Simulation summary

Crystal	Space group	Functional	Electronic specific heat coefficient γ [mJ/(mol K²)]
cubic Li2AgSn	F-43m	PBEsol with the coupling to phonons	3.30
orthorhombic PdAsS	Pmn21	PBEsol with the coupling to phonons	6.52
cubic PdTeSe	P213	PBEsol with the coupling to phonons	5.88
rhombohedral Ra3Au	R-3c	PBEsol with the coupling to phonons	5.94
CaPtGa2	Cmcm	PBEsol with the coupling to phonons	6.17
Sc2NbMoC4	R-3m	PBEsol with the coupling to phonons	11.95
trigonal La2AsI2	P-3m1	PBEsol with the coupling to phonons	5.04
rhombohedral ScZrN	R3m	PBEsol with the coupling to phonons	3.80
SrSn2	Imma	PBEsol with the coupling to phonons	6.25
CsCl-type YRh	-	PBEsol with the coupling to phonons	2.80
cubic La3AlCl3	Pm-3m	PBEsol with the coupling to phonons	4.43
cubic BaAuSi	P213	PBEsol with the coupling to phonons	3.24